Simulation summary

## tetragonal MgZn₂S₃ [I-4m2], on the lattice of CdZn2S3
PBEsol results
mean distance to the closest neighbouring atom: 2.372 Å
mean bond length between the Mg site and its 4 nearest neighbours: 2.454 Å

## InAl2AsSb2 [I-4m2], on the lattice of GaAl2AsSb2
PBEsol results
mean distance to the closest neighbouring atom: 2.557 Å
mean bond length between the In site and its 4 nearest neighbours: 2.719 Å